Calculated properties

[HSE06] antiferrodistortive TiSrO3, Ag(Ti) defect, charge 0, spin 1/2, about C1 symmetry, nucleus: Ti with 6 O at 1.87 to 2.05 Å, 3.96 Å from the atom with the most spin, mean of 2 alike (remark: hardly checked against measurements for such a metal; this charge is never the stable one; some of the distortion may be the host's own): ⁴⁷Ti isotropic hyperfine coupling constant = -11.8 MHz, A_dip(⁴⁷Ti) (A∥ = A_iso + 2A_dip) = -2.48 MHz